Computed values

According to r²SCAN, the (110) surface of Ti3MoNi2 [P4/mmm] (4.4 Å film) has an E_vac − EF of 4.2 eV.
According to r²SCAN+rVV10, the (001) surface plane of Al2NiTi [Cmcm] (9.4 Å film) has an E_vac − EF of 4.1 eV.
According to PBEsol, the (11-20) surface of Ca2LaZn2Ga2 [R-3m] (6.6 Å film) has an E_vac − EF of 3.6 eV.
According to PBEsol, the (100) surface plane of Co2NiSi2Ti [Pmn21] (7.2 Å film) has an E_vac − EF of 4.7 eV.